Calculated properties

formula, space group, system, theory, remark, result
BiSnSbTe4, "R3m, rhombohedral", "freestanding sheet, 2 monolayers", rev-vdW-DF2, doubtful, VBM depth below vacuum 5.0 eV
InScO3, "R3c, rhombohedral", -, MACE-MPA-0 (machine-learned potential), -, V/N 13 Å^3/atom
ordered TaAs0.5P0.5, "Pc, monoclinic", -, optB88-vdW, -, mixing energy relative to TaAs and TaP in the I41md structure 19.35 meV/atom
Ge5Si3, R3m, -, GFN1-xTB (tight binding), -, calculated maximum bandgap in the neighbourhood of the Fermi energy 0.311 eV; calculated occupied-unoccupied gap 0.311 eV
VGe3, Pm-3n, -, DFT (PBE), -, density of states N(E) averaged over approximately EF ± 0.4 eV 0.615 states/eV per atom; spin polarisation in the vicinity of the Fermi level -20.31 %; max. atomic spin moment ms 1.396 μ_B
Al2CuNi, "P4/mmm, tetragonal", "(110) surface plane, slab thickness = 10.2 Å", r2SCAN meta-GGA, -, electron work function 4.7 eV
GeSSe, P21/m, "sheet, 1 layer", PBE+D3(BJ), -, EA 5.6 eV
Bi3SbS4Br4, "Pm, monoclinic", -, PBE+D3, doubtful: it includes the strain energy of another functional's geometry, enthalpy of formation -0.7 eV/atom